Calculated properties

Calculations on Ti2N2O (I4/mmm) (on the lattice of Zr2N2O) with HSE yield a calculated energy gap of 1.84 eV.
With PBEsol+SOC, we obtain for TiRuAl2 (Fm-3m, #225) (lattice parameters set to TiAgAl2 values) a calculated energy gap of 0.00 eV.
Calculations on Pd3FeAg2 (P4/mmm) with HSEsol yield a calculated energy gap of 0.00 eV.
Calculations on Zr2TiIr2In3 (Amm2) with HSE yield a calculated energy gap of 0.00 eV.